1. 4H-zinc sulfide, P63mc (form 2) before relaxation: PBE+D3(BJ) (remark: doubtful: it includes the strain energy of another functional's geometry) energy relative to the P63mc (form 1) phase 0.62 meV/atom
2. TlAlP2 (R3m): GGA-PBEsol ρ 5.182 g cm⁻³, average nearest-neighbour interatomic distance 2.420 Å, lattice parameter a 4.050 Å, c 19.85 Å, average of the 4 shortest interatomic distances from the Al site 2.414 Å
3. NbTiSr₂O₆ (P4/mmm, no. 123), (001) plane strained biaxially by +1.5%: PET-OMat-S (machine-learned potential) volume 13 Å³ per atom
4. copper indium oxide (CuInO₂) (P3m1, no. 156), P = 4 GPa: GGA-PBE near-Fermi-level density of states (DOS, window half-width ≈ 0.2 eV) 0.429 states/eV per atom, average Fermi velocity 1.944 10⁵ m/s
5. Cs2RbF3 (I4/mmm): GGA-PBE ρ 4.170 g cm⁻³, average nearest-neighbour interatomic distance 2.917 Å, lattice parameter a 4.251 Å, c 18.00 Å, average of the 6 shortest interatomic distances from the F site 3.004 Å
6. GeHf₂O₆ (C222, no. 21), (100) plane strained biaxially by +1.5%: GGA-PBE elastic strain energy 2.409 meV/atom, mean in-plane normal stress in the tension-positive convention 1.242 GPa
7. Ni2PI (Cm), +1.2% biaxial strain in the (001) plane: PET-MAD-S 1.6 (machine-learned potential) elastic strain energy 3.235 meV/atom, mean in-plane normal stress in the tension-positive convention 2.426 GPa
8. PtRhFe₂B₄ (Pm, no. 6): MACE-MPA-0 (machine-learned potential) lowest optical-branch frequency at the BZ center (negative for an imaginary mode) 78.74 cm⁻¹